Calculated properties

Formula	Case	Functional	Remark	Result
amorphous In-Zn-O with In:Zn = 1:5	Zn atom (bonded to 4 O; 3.32 Å from the defect) at an O vacancy holding one H (charge -1; as H on metal; the missing O was bonded to 2 In and 2 Zn; nearest metals Zn at 1.8 Å, Zn at 2.0 Å, In at 2.3 Å, In at 2.7 Å and Zn at 3.4 Å)	LAK on r²SCAN geometries	such values missed their lab check; a learned potential made the glass; it may ionize in a larger cell; metals trap two of the electrons, and in HSE06 such forms are almost never as stable as charge +1	quadrupole coupling C_Q of ⁶⁷Zn 31.5 MHz
amorphous Ga-Zn-O with Ga:Zn = 1:5	Zn atom (bonded to 4 O; 3.94 Å from the defect) at an O vacancy holding one H (charge +1; as H on metal; the missing O was bonded to 1 Ga and 3 Zn; nearest metals Ga at 1.7 Å, Zn at 2.0 Å, Zn at 2.3 Å, Zn at 2.4 Å and Zn at 3.4 Å)	DFT (r2SCAN)	such values missed their lab check; a learned potential made the glass	quadrupole coupling C_Q of ⁶⁷Zn -19.3 MHz; field-gradient asymmetry η 0.48
amorphous Ga-Zn-O with Ga:Zn = 1:1	Zn atom (bonded to 4 O and 1 H; to 5 O without the defect; 1.69 Å from the defect) at interstitial H (charge -1; as H on metal; nearest metals Zn at 1.7 Å, Zn at 1.7 Å, Ga at 3.1 Å, Ga at 3.2 Å and Ga at 3.4 Å)	HSE06 on r²SCAN geometries	such values missed their lab check; a learned potential made the glass; usually not the lowest form at this charge	quadrupole coupling C_Q of ⁶⁷Zn 23.5 MHz
amorphous In-Ga-Zn-O (In:Ga:Zn = 5:1:6)	Zn atom (bonded to 3 O; to 4 O without the defect; 2.69 Å from the defect) at an O vacancy (charge 0; the missing O was bonded to 2 In and 2 Zn; nearest metals In at 1.7 Å, Zn at 1.7 Å, In at 2.4 Å, Zn at 2.7 Å and Zn at 3.1 Å)	DFT (r2SCAN)	such values missed their lab check; a learned potential made the glass	quadrupole coupling C_Q of ⁶⁷Zn 46.4 MHz; field-gradient asymmetry η 0.31
amorphous Ga-Zn-O with Ga:Zn = 1:2	Zn atom (bonded to 4 O at 1.95 to 2.00 Å), undefected host, quenched structure no. 6	r²SCAN with semicore states	such values missed their lab check; a learned potential made the glass; the sign means little, as η is near 1	quadrupole coupling C_Q of ⁶⁷Zn -17.1 MHz
amorphous In-Zn-O with In:Zn = 2:1	Zn atom (bonded to 4 O; to 5 O without the defect; 2.34 Å from the defect) at an O vacancy (charge 0; the missing O was bonded to 3 In and 1 Zn; nearest metals In at 1.7 Å, In at 2.2 Å, Zn at 2.3 Å, In at 2.7 Å and Zn at 3.4 Å)	DFT (r2SCAN)	such values missed their lab check; a learned potential made the glass; it may ionize in a larger cell	quadrupole coupling C_Q of ⁶⁷Zn 28.0 MHz; field-gradient asymmetry η 0.59
amorphous In-Ga-Zn-O (In:Ga:Zn = 1:3:6)	Zn atom (bonded to 4 O; 3.55 Å from the defect) at an O vacancy (charge 0; the missing O was bonded to 2 Ga and 2 Zn; nearest metals Ga at 1.5 Å, Zn at 1.6 Å, Zn at 2.3 Å, Ga at 2.7 Å and Ga at 3.5 Å)	LAK on r²SCAN geometries	such values missed their lab check; a learned potential made the glass; the sign means little, as η is near 1	quadrupole coupling C_Q of ⁶⁷Zn -16.1 MHz
amorphous In-Zn-O with In:Zn = 1:2	Zn atom (bonded to 4 O; 2.63 Å from the defect) at interstitial H (charge +1; as a hydroxyl; nearest metals Zn at 2.5 Å, Zn at 2.6 Å, Zn at 2.6 Å, Zn at 2.7 Å and Zn at 2.9 Å)	LAK on r²SCAN geometries	such values missed their lab check; a learned potential made the glass	quadrupole coupling C_Q of ⁶⁷Zn 23.0 MHz
amorphous In-Zn-O with In:Zn = 1:3	Zn atom (neighbours O at 1.87, 1.87 and 1.90 Å; nearest metal Zn at 2.74 Å; 3.6 Å from the defect) at interstitial H (charge +1; as a hydroxyl; nearest metals Zn at 2.4 Å, Zn at 2.5 Å, In at 2.6 Å, In at 2.9 Å and Zn at 2.9 Å)	LAK on r²SCAN geometries	such values missed their lab check; a learned potential made the glass; includes a lasting rearrangement of the glass	quadrupole coupling C_Q of ⁶⁷Zn 57.5 MHz; field-gradient asymmetry η 0.18
amorphous In-Ga-Zn oxide (In:Ga:Zn = 3:2:1)	Zn atom (bonded to 5 O; to 4 O without the defect; 2.41 Å from the defect) at interstitial H (charge -1; as a hydroxyl; nearest metals Zn at 2.4 Å, Zn at 2.6 Å, Ga at 2.7 Å, In at 2.7 Å and In at 3.0 Å)	HSE06 on r²SCAN geometries	such values missed their lab check; a learned potential made the glass; metals trap two of the electrons, and in HSE06 such forms are almost never as stable as charge +1; includes a lasting rearrangement of the glass	quadrupole coupling C_Q of ⁶⁷Zn 16.7 MHz
amorphous In-Ga-Zn-O (In:Ga:Zn = 1:4:1)	Zn atom (bonded to 4 O; to 5 O without the defect; 3.83 Å from the defect) at an O vacancy (charge 0; the missing O was bonded to 2 Ga and 1 Zn; nearest metals Ga at 1.6 Å, Zn at 1.7 Å, Ga at 2.2 Å, Ga at 2.6 Å and In at 3.3 Å)	DFT (r2SCAN)	such values missed their lab check; a learned potential made the glass	quadrupole coupling C_Q of ⁶⁷Zn 21.6 MHz; field-gradient asymmetry η 0.35
amorphous In-Ga-Zn-O (In:Ga:Zn = 2:1:2)	Zn atom (bonded to 4 O; 2.74 Å from the defect) at interstitial H (charge -1; as H on metal; nearest metals In at 1.8 Å, In at 2.0 Å, Zn at 2.4 Å, Zn at 2.7 Å and In at 3.2 Å)	HSE06 on r²SCAN geometries	such values missed their lab check; a learned potential made the glass; usually not the lowest form at this charge	quadrupole coupling C_Q of ⁶⁷Zn -22.7 MHz
amorphous In-Zn-O with In:Zn = 1:1	Zn atom (neighbours O at 1.82, 1.86 and 2.00 Å; nearest metal Zn at 2.81 Å; 2.62 Å from the defect) at an O vacancy (charge +2; the missing O was bonded to 1 In and 3 Zn; nearest metals In at 1.9 Å, Zn at 2.2 Å, Zn at 2.6 Å, Zn at 3.0 Å and Zn at 3.3 Å)	DFT (r2SCAN)	such values missed their lab check; a learned potential made the glass; includes a lasting rearrangement of the glass	quadrupole coupling C_Q of ⁶⁷Zn 53.5 MHz; field-gradient asymmetry η 0.65
amorphous In-Zn-O with In:Zn = 5:1	Zn atom (bonded to 4 O; 3.56 Å from the defect) at interstitial H (charge -1; as H on metal; nearest metals In at 1.8 Å, In at 2.2 Å, In at 2.8 Å, In at 3.0 Å and In at 3.3 Å)	DFT (r2SCAN)	such values missed their lab check; a learned potential made the glass; the structure isn't a minimum in HSE06; usually not the lowest form at this charge	quadrupole coupling C_Q of ⁶⁷Zn -14.7 MHz; field-gradient asymmetry η 0.12
amorphous Ga-Zn-O with Ga:Zn = 5:1	Zn atom (bonded to 4 O; 3.79 Å from the defect) at an O vacancy (charge +2; the missing O was bonded to 2 Ga and 1 Zn; nearest metals Ga at 1.6 Å, Ga at 2.4 Å, Zn at 2.8 Å, Ga at 3.4 Å and Ga at 3.6 Å)	LAK on r²SCAN geometries	such values missed their lab check; a learned potential made the glass	quadrupole coupling C_Q of ⁶⁷Zn 11.0 MHz
amorphous In-Ga-Zn-O (In:Ga:Zn = 1:1:4)	Zn atom (neighbours O at 1.88, 2.08 and 2.11 Å; H at 1.63 Å; nearest metal Ga at 2.66 Å; 1.35 Å from the defect) at an O vacancy holding one H (charge -1; as H on metal; the missing O was bonded to 2 Ga and 2 Zn; nearest metals Zn at 1.3 Å, Ga at 1.9 Å, Ga at 2.4 Å, Zn at 2.5 Å and Zn at 2.9 Å)	LAK on r²SCAN geometries	such values missed their lab check; a learned potential made the glass; metals trap two of the electrons, and in HSE06 such forms are almost never as stable as charge +1	quadrupole coupling C_Q of ⁶⁷Zn -34.2 MHz; field-gradient asymmetry η 0.34
amorphous Ga-Zn-O with Ga:Zn = 2:1	Zn atom (bonded to 4 O at 1.90 to 2.26 Å), undefected host, quenched structure no. 4	r²SCAN with semicore states	such values missed their lab check; a learned potential made the glass	quadrupole coupling C_Q of ⁶⁷Zn 24.4 MHz
amorphous In-Ga-Zn-O (In:Ga:Zn = 1:2:1)	Zn atom (bonded to 4 O; 3.35 Å from the defect) at interstitial H (charge -1; as H on metal; nearest metals Ga at 1.6 Å, Ga at 2.7 Å, Ga at 2.9 Å, Zn at 3.2 Å and Zn at 3.4 Å)	DFT (r2SCAN)	such values missed their lab check; a learned potential made the glass; usually not the lowest form at this charge	quadrupole coupling C_Q of ⁶⁷Zn 28.2 MHz; field-gradient asymmetry η 0.03
amorphous In-Ga-Zn oxide (In:Ga:Zn = 2:3:1)	Zn atom (bonded to 4 O at 1.92 to 2.08 Å), defect-free, quenched sample 6	LAK on r²SCAN geometries	such values missed their lab check; a learned potential made the glass	quadrupole coupling C_Q of ⁶⁷Zn 21.8 MHz
amorphous In-Ga-Zn-O (In:Ga:Zn = 2:1:3)	Zn atom (bonded to 3 O; 3.88 Å from the defect) at interstitial H (charge -1; as H on metal; nearest metals Ga at 1.6 Å, Zn at 1.9 Å, Zn at 3.1 Å, In at 3.2 Å and In at 3.3 Å)	HSE06 on r²SCAN geometries	such values missed their lab check; a learned potential made the glass; usually not the lowest form at this charge; includes a lasting rearrangement of the glass	quadrupole coupling C_Q of ⁶⁷Zn 51.4 MHz